Q: What does PBEsol give for CsAg2Cl2Br in P21/m?
A: The average bond length from Br to its 4 closest atoms is 2.767 Å.